First-principles data

Task: estimate the r2SCAN result for the hexagonal Pd<sub>3</sub>Cu(0001) surface in #194 (11.1 Å thick layer).
Answer: work function φ 5.14 eV

Q: What does HSE06 give for a W<sub>Sc</sub> center (site 2 of 2) in monoclinic Sc<sub>6</sub>As<sub>5</sub>Te in #12 (on 1 of 18 sublattice sites)?
A: The average DOS within approximately ±0.4 eV of the Fermi level is 0.196 states/eV per atom.

Task: estimate the PBEsol result for tetragonal Cu<sub>8</sub>Se in #139 (remark: without LO-TO splitting).
Answer: highest-frequency Γ mode without LO–TO splitting 220 1/cm

Task: estimate the TASK result for the monoclinic NaO<sub>2</sub>Cl(100) surface in #15 (14.5 Å thick layer).
Answer: computed energy band gap 3.85 eV

Task: estimate the r²SCAN+rVV10 result for an In<sub>Sn</sub> center (next to 3 Se and 3 Te) in trigonal Pb<sub>4</sub>Sn<sub>2</sub>SeTe<sub>5</sub> in #156 (on 1 of 6 sublattice sites) (remark: doubtful: the moment doesn't fit the electron count, so bands are partly filled on this k-mesh).
Answer: total spin moment m<sub>s</sub> of the cell 0.778 Bohr magnetons and maximum spin magnetic moment on a single atom 0.162 Bohr magnetons

Task: estimate the HSE06 result for a Sn<sub>Sb</sub> center (10-fold site) in orthorhombic RbKAuSb in #38 (on 1 of 8 sublattice sites).
Answer: computed largest E<sub>g</sub> near the Fermi energy 0.572 eV, computed energy of the lowest unoccupied state relative to the highest occupied state 0.531 eV, total spin moment m<sub>s</sub> of the cell 1 Bohr magnetons and maximum spin magnetic moment on a single atom 0.183 Bohr magnetons

Q: What does PBEsol give for L12 TiPt<sub>3</sub> in #221?
A: The formation energy is -0.89 eV/atom.

Task: estimate the r²SCAN+SOC result for the (110) surface of Heusler TiPd2Al in Fm-3m (10.9 Å film).
Answer: work function φ 4.29 eV

Q: What does r2SCAN give for orthorhombic BaNb<sub>6</sub>ZnO<sub>9</sub> in #25 (dopant pair: middle)?
A: The average DOS within approximately ±0.4 eV of the Fermi level is 0.274 states/eV per atom.

Q: What does PBEsol give for a S<sub>O</sub> center in double perovskite Ba<sub>2</sub>LiOsO<sub>6</sub> (doped with 16.7% sulfur)?
A: The average DOS within approximately ±0.4 eV of the Fermi level is 0.541 states/eV per atom.

Q: What does HSE06 give for the orthorhombic CdHg<sub>4</sub>STe<sub>4</sub>(010) surface in #44 (11.3 Å thick layer)?
A: The computed direct band gap is 1.235 eV.

Q: What does HSE06 give for trigonal Sr<sub>2</sub>In in #157?
A: The average DOS within approximately ±0.4 eV of the Fermi level is 0.713 states/eV per atom.

Q: What does BEEF-vdW give for the tetragonal Co<sub>2</sub>Pt(110) surface in #139 (9.3 Å thick layer)?
A: The work function φ is 5.17 eV.

Task: estimate the LDA result for a neutral V<sub>S</sub> center (next to 3 W) in hexagonal NbW<sub>3</sub>S<sub>4</sub>Se<sub>4</sub> in #187 (36-atom supercell, referenced to the pure elements) (remark: doubtful: it includes the strain energy of another functional's geometry).
Answer: ΔE<sub>f</sub> 4.23 eV

Q: What does PBEsol give for monoclinic Mg<sub>2</sub>Zn<sub>4</sub>Se<sub>2</sub>S<sub>3</sub>Te in #8?
A: The formation energy is -0.84 eV/atom.

Q: What does HSE06 give for tetragonal Zr<sub>4</sub>NbN<sub>4</sub> in #87?
A: The average DOS within approximately ±0.2 eV of the Fermi level is 0.248 states/eV per atom.